Calculated properties

PW91 run on LiIn3 (space group Pm-3m) finished: calculated electronic band gap = 0.00 eV
HSE06@PBE run on WSTe (space group R3m) finished: calculated electronic band gap = 0.89 eV
revPBE run on Al3PAs2 (space group Imm2) finished: calculated electronic band gap = 1.50 eV
PBE0 run on CaMgAsI (space group Pmm2) finished: calculated electronic band gap = 2.50 eV